At the harmonic transition-state theory on rev-vdW-DF2 level, the elementary step HCOO* + * → CO$_{2}$* + H* on Ru(0001) (remark: this method missed its lab check on barriers) shows a log10 of the forward rate coefficient in s⁻¹ at 200 °C of 6.8, a log10 of the forward rate coefficient in s⁻¹ at 300 °C of 7.8, a log10 of the forward rate coefficient in s⁻¹ at 400 °C of 8.6 and a base-10 logarithm of the per-site reverse rate constant in s⁻¹ at 300 °C and unit coverages of 8.3.
At the harmonic transition-state theory on RPBE//rev-vdW-DF2 level, the elementary step MoF$_{2}$* + * → MoF* + F* on Mo(110) shows a log10 of the forward rate coefficient in s⁻¹ at 200 °C of 5.5, a log10 of the forward rate coefficient in s⁻¹ at 300 °C of 6.9, a log10 of the forward rate coefficient in s⁻¹ at 400 °C of 8.0 and a base-10 logarithm of the per-site reverse rate constant in s⁻¹ at 300 °C and unit coverages of 7.1.